Computed values

nitrogen in place of oxygen plus added hydrogen close to where amorphous Al2O3 meets the (001) surface of bixbyite-phase In2O3, at a depth of 0.1 Å from interface 1 in bixbyite In2O3 / r²SCAN (remark: one site in one model; not checked against measurements) / Eb(H) at constant q = 0 (vs. free H atom, Eb > 0 means bound) 4.74 eV / energy released on binding a free H atom with the Fermi level in the middle of the band gap of bixbyite In2O3 4.74 eV / energy released on binding a free H atom with the Fermi level at the bottom of the conduction band of bixbyite In2O3 4.30 eV
H-covered (000-1) surface of the 4H polytype of SiC, with bilayer steps, reaction SiH2Cl2(g) + H* → SiH2Cl* + HCl(g) (exchange with a surface group; the two bonds swap partners) at a surface Si atom at a step's edge, surface supercell of 2.62 nm² / transition-state theory on RPBE//r2SCAN+rVV10 (remark: not checked against measurements; a higher saddle may lie on the way) / common logarithm of the barrier-crossing frequency per free site, in s⁻¹, from the gas at 1 Torr and 1100 °C -7.7 / common logarithm of the barrier-crossing frequency per free site, in s⁻¹, from the gas at 1 Torr and 1350 °C -6.0 / common logarithm of the barrier-crossing frequency per free site, in s⁻¹, from the gas at 1 Torr and 1600 °C -4.8
the reaction CHCHCHC* + O* → CCHCHC* + OH* on Rh(111) / RPBE//rev-vdW-DF2 / ΔE‡ from the separately adsorbed reactants 1.38 eV
aqueous Si(OH)2F-OSiH3 + HF2⁻ reaction (Si–O cleavage, SiO2 cluster model), plus 3 explicit H2O, etchant conc. 1 M, proceeding associatively / B3LYP-D4/C-PCM (remark: this method missed its lab check) / Gibbs free energy increase at 25 °C between the two points that define the ωB97M-V barrier 50.5 kJ mol⁻¹
dissociative electron capture by gaseous SO2(OH) to form the SO2⁻ anion and neutral OH / B2GP-PLYP-D3(BJ)//ωB97X-D3(BJ) (remark: not checked against measurements) / minimum energy thermochemically required for the reaction at 0 K -0.08 eV
wurtzite GaN with Zn on 16.7% of the cation sites and Nb on 8.33% of the cation sites, stress-free, one quasi-random Ga36Zn8Nb4N48 cell / r2SCAN+rVV10 / (Z*11 + Z*22)/2 of N, mean, with axis 3 along c -2.69 e / Z*33(N), mean, with axis 3 along c -2.85 e
adatom of S on free-standing monolayer MoS2 (2H) under 2% biaxial compression / dielectric-dependent range-separated hybrid r2SCAN (remark: such values missed their lab check) / acceptor ionization energy (0/1−) 2.81 eV / (0/1−) level's depth below the conduction band minimum 0.20 eV / (0/-1) transition level referenced to vacuum -3.76 eV
bare Ru(0001) surface, C atom (in C4H10AlO; bonded to H, O and 2 C) of reacted AlMe2(OiPr) (split into C4H10AlO (on Ru) and CH3 (on Ru)), surface coverage 0.99 nm⁻² / PBEsol ΔSCF on r2SCAN+rVV10 geometries (remark: not checked against measurements; other products may be lower) / core-level C 1s binding-energy shift (relative to C bonded to H, O and 2 C in gaseous AlMe2(OiPr), after adding the adsorbate-free surface's work function) -0.84 eV
wurtzite gallium(III) nitride, B_Ga–V_Ga center, net magnetization 1 μB (q = +2), 0 μB (q = +1), metastable geometry for q = +1 / r²SCAN (remark: the same atoms are lower as another defect; the spin is unsure; may be a broken-symmetry spin state; one charge would lose its carrier to a band; from an extrapolated curve; such barriers missed their lab check, and real ones can be far lower) / electron capture barrier from Marcus theory (initial charge state +2) 1.94 eV / hole capture barrier from Marcus theory (initial charge state +1) 0.12 eV
cubic diamond (carbon), N_C–V_C center, charge -2, spin 1/2, about Cs symmetry, nucleus: N with 3 C at 1.46 Å, part of the defect, 2.73 Å from the atom with the most spin / DD-PBE0 on HSE06 geometries / a_iso(¹⁴N) -2.30 MHz / axial part b of the ¹⁴N hyperfine interaction (A∥ = a_iso + 2b) -0.17 MHz / ¹⁴N quadrupole coupling constant e²qQ/h -7.38 MHz / spin density integrated over the atom's Voronoi cell 0.005 electrons
homoepitaxial Mo adatom at a close-packed step of Mo(110), Ti solute atoms sitting in every other site of the step edge / transition-state theory on PBEsol (remark: the same calculation in r2SCAN+rVV10 missed its lab check on barriers; the adatom is metastable, as it's lower once it enters or rearranges the surface; the added element's arrangement is assumed) / rate constant k(25 °C) per path for descent of the step by hopping 1.3e-26 s⁻¹ / rate constant k(100 °C) per path for descent of the step by hopping 6.9e-19 s⁻¹ / rate constant k(250 °C) per path for descent of the step by hopping 4.3e-10 s⁻¹ / rate constant k(400 °C) per path for descent of the step by hopping 3.2e-05 s⁻¹
hydroxyl-covered (0001) face of alpha-Al2O3 with 15.3 bridged OH groups/nm², loss peak (mostly the O-H stretch of weakly hydrogen-bonded OH bonded to two Al) in the infrared difference spectrum (after less before, reacting groups only, field normal to the surface, 20 cm-1 line width) of the step O-HfCl3* + H2O → O-HfCl2(OH)* + HCl (earlier: HfCl4 binds at O-H and loses Cl as HCl), simulation cell of 1.4 nm² / r2SCAN+rVV10 (remark: not checked against measurements; the product may have lower forms) / decrease in IR intensity per cell (single-line equivalent, matched by peak height) 63 km/mol